Calculated properties

Q: What does r²SCAN+rVV10 give for Sn(NMe2)4 adsorbed on hydroxylated monoclinic HfO2(-111), with 2.3 terminal OH and 2.3 bridging OH per nm² (coverage 0.76 per nm², intact) (remark: not checked against measurements; at best metastable, as a reacted form is lower in r2SCAN+rVV10)?
A: The E_slab+ads − E_slab − E_ads,free is -2.40 eV.

Task: estimate the RPA+rSE@PBEsol//r²SCAN+rVV10 result for Hf(NMe2)4 adsorbed on bare anatase TiO2(101) (coverage 0.52 per nm², intact) (remark: not checked against measurements; partly dissociated, with a bond stretched by over 18%).
Answer: E_slab+ads − E_slab − E_ads,free -4.48 eV

Q: What does rev-vdW-DF2 give for AlMe2(OiPr) adsorbed on Ru(0001), with a full layer of H in fcc hollows (coverage 0.99 per nm², intact) (remark: not checked against measurements; counts from the monomer, though the vapour can be largely dimers; at best metastable, as a reacted form is lower in r2SCAN+rVV10)?
A: The E_slab+ads − E_slab − E_ads,free is -0.67 eV.

Task: estimate the ωB97M-V//r²SCAN+rVV10 result for H2O on the 2×1 reconstructed Si(100) surface terminated by one Cl per dimer atom (coverage 0.85 per nm², intact) (remark: not checked against measurements).
Answer: E_slab+ads − E_slab − E_ads,free -0.44 eV

Q: What does ωB97M-V//r²SCAN+rVV10 give for AlMe2Cl adsorbed on AlN(0001), with three F for every four top Al atoms (coverage 1.00 per nm², intact) (remark: not checked against measurements; the slab has an unscreened polarization field; counts from the monomer, though the vapour can be largely dimers; at best metastable, as a reacted form is lower in r2SCAN+rVV10; a bond of the surface opens)?
A: The E_slab+ads − E_slab − E_ads,free is -3.18 eV.

Q: What does RPBE-D3//r²SCAN+rVV10 give for SF6 adsorbed on α-quartz SiO2(0001) with 9.7 geminal silanols per nm² (coverage 0.70 per nm², intact) (remark: the same calculation in r2SCAN+rVV10 missed its lab check)?
A: The E_slab+ads − E_slab − E_ads,free is -0.16 eV.

Task: estimate the rev-vdW-DF2 result for SiHI3 on Ni-terminated δ-Ni2Si(100), indexed with b < a < c (remark: this method missed its lab check; some starts fell apart, so it may be short-lived).
Answer: chemisorption or physisorption energy (negative if bound) -2.43 eV and ΔEf (vs. HI(g), SiH4(g), H2(g)) -4.44 eV

Q: What does optB88-vdW//rev-vdW-DF2 give for SiBr3CH3 on Si-terminated C54-TiSi2(111) (remark: the same calculation in rev-vdW-DF2 missed its lab check)?
A: The chemisorption or physisorption energy (negative if bound) is -0.60 eV and the formation energy ΔEf with respect to gaseous CH4, SiH4, HBr and H2 is -2.92 eV.